DFT results

optB88-vdW run on NiAs-type IrSn [No. 194] finished: density of states within about 0.4 eV of the Fermi level = 0.429 states/eV per atom
DFT-LDA run on triclinic Ca3NiGa3 [No. 2] finished: density of states within about 0.4 eV of the Fermi level = 0.663 states/eV per atom
hybrid DFT (HSE06) run on trigonal Sc6PdSi2 [No. 157] finished: density of states within about 0.4 eV of the Fermi level = 0.915 states/eV per atom
WC run on hexagonal SrCuGe [No. 187], neutral interstitial helium atom, 24-atom cell (remark: doubtful) finished: density of states within about 0.4 eV of the Fermi level = 0.555 states/eV per atom
r²SCAN+D3(BJ)-ATM run on orthorhombic ZrV7C4S4 [No. 36], far pair finished: density of states within about 0.4 eV of the Fermi level = 0.648 states/eV per atom, interaction energy of the pair (negative for attraction) = -0.042 eV
DFT (r2SCAN) run on tetragonal Ru2PtGa3 [No. 123], cobalt substituting for ruthenium, 1 in 8 finished: density of states within about 0.4 eV of the Fermi level = 0.365 states/eV per atom
DFT (PBEsol) run on rhombohedral Hf2Mn3Ga [No. 166], neutral manganese antisite on the gallium site, 24-atom cell finished: density of states within about 0.4 eV of the Fermi level = 1.109 states/eV per atom, spin polarisation near the Fermi level = 0.88 %, largest spin moment on one atom = 0.890 μB
r²SCAN+SOC run on beta-ditantalum nitride, germanium substituting for tantalum, 16.7% Ge finished: density of states within about 0.4 eV of the Fermi level = 0.346 states/eV per atom
HSE12s run on cubic Hf6Al2N [No. 225], neutral interstitial carbon atom, 36-atom cell finished: density of states within about 0.4 eV of the Fermi level = 0.558 states/eV per atom
WC run on hexagonal FeNi7 [No. 187] finished: density of states within about 0.4 eV of the Fermi level = 1.446 states/eV per atom, spin polarisation near the Fermi level = -58.31 %, largest spin moment on one atom = 2.333 μB
r²SCAN+rVV10 run on triclinic SnPtTe4 [No. 2] finished: density of states within about 0.4 eV of the Fermi level = 0.207 states/eV per atom
BEEF-vdW run on In4NAs2Sb [R3m], neutral In vacancy (next to 3 As and 1 Sb), 32-atom cell finished: density of states within about 0.4 eV of the Fermi level = 0.310 states/eV per atom
DFT (r2SCAN) run on Ti2RuCoSi2 [Pmn21] finished: density of states within about 0.4 eV of the Fermi level = 0.628 states/eV per atom
rev-vdW-DF2 run on Ti6GaSn2 [P31m], neutral Sn interstitial, 27-atom cell finished: density of states within about 0.4 eV of the Fermi level = 0.965 states/eV per atom
MGGAC run on cubic Pd6BBi2 [No. 225] finished: density of states within about 0.4 eV of the Fermi level = 0.537 states/eV per atom
N12-SX run on orthorhombic Sr2CaAu [No. 62] finished: density of states within about 0.4 eV of the Fermi level = 0.718 states/eV per atom
r²SCAN-L run on La3Se4 [I-43d], P substituting for Se, 12.5% P finished: density of states within about 0.4 eV of the Fermi level = 0.634 states/eV per atom
DFT (PBEsol) run on Mg2Rh5GaB2 [P4/mbm], In substituting for Ga, 1 in 4 finished: density of states within about 0.4 eV of the Fermi level = 0.289 states/eV per atom
DFT (PBEsol) run on tetragonal Nb14MoIn [No. 123], neutral niobium-site vacancy (site 1 of 5), 32-atom cell finished: density of states within about 0.4 eV of the Fermi level = 1.085 states/eV per atom
HSE12s+SOC run on orthorhombic LaAl2Sn2 [No. 69] finished: density of states within about 0.4 eV of the Fermi level = 0.594 states/eV per atom
r²SCAN+SOC run on tetragonal Sr2InRh3Sn4 [No. 115], neutral indium antisite on the tin site (site 2 of 3), 30-atom cell finished: density of states within about 0.4 eV of the Fermi level = 0.583 states/eV per atom
DFT (PBEsol) run on cubic Laves phase TiCo2, beryllium substituting for cobalt, 1 in 16 finished: density of states within about 0.4 eV of the Fermi level = 1.343 states/eV per atom
v2-sregTM run on tetragonal MgHfBi [No. 139], cadmium substituting for magnesium, 25% Cd finished: density of states within about 0.4 eV of the Fermi level = 0.450 states/eV per atom
hybrid DFT (HSE06) run on hexagonal La6RhTe2 [No. 189], bromine substituting for tellurium, 16.7% Br finished: density of states within about 0.4 eV of the Fermi level = 0.766 states/eV per atom